First-principles data

Crystal & Symmetry & System & Theory & Remark & Result \\
\hline
Mg2ScPd2 & C2/m & +1.6% uniaxial strain along [001] & WC & - & electronic density of states near the Fermi level (within about 0.2 eV) 0.496 states/eV per atom; strain energy -0.465 meV atom⁻¹; longitudinal stress in uniaxial tension (+) or compression (−) -0.500 GPa \\
CaAg3Ga & I4mm & - & r²SCAN-L & - & formation energy -0.19 eV/atom \\
BaAlAu2Ga & I-4m2 & - & LDA & - & mean atomic volume 21.7 Å³ per atom \\
LiAgSe & P63/mmc & - & HSE & - & theoretical energy band gap 0.73 eV \\
Cr3Si-type V3Pt & - & +1.5% uniaxial strain along [110] & HISS & - & electronic density of states near the Fermi level (within about 0.2 eV) 0.808 states/eV per atom; strain energy 2.497 meV atom⁻¹; longitudinal stress in uniaxial tension (+) or compression (−) 4.135 GPa \\
Rb2NaTcO4 & I-4 & - & r²SCAN-L & - & formation energy -1.71 eV/atom \\
In6P3AsSb2 & P3m1 & -0.5% uniaxial strain along [1-100] & SG4 & without LO-TO splitting & highest phonon wavenumber at q = 0 (without LO–TO splitting) 310 1/cm \\
CsHS3 & P21 & - & GGA-PBEsol & doubtful & harmonic mean of the directional hole effective masses 2.542 m0 \\